Simulation summary

Formula & System & Functional & Remark & E$_{mix}$ (reference: CdI$_2$ and MgI$_2$ sheets of the same type) [meV atom⁻¹] \\
\hline
Mg$_3$CdI$_8$ & atomically thin sheet & PBEsol & doubtful: it includes the strain energy of another functional's geometry & 1.917 \\
MgCdI$_4$ & atomically thin sheet & revTPSS & doubtful: it includes the strain energy of another functional's geometry & 2.144 \\
MgCd$_3$I$_8$ & atomically thin sheet & PBE+D4 & doubtful: it includes the strain energy of another functional's geometry & 3.056 \\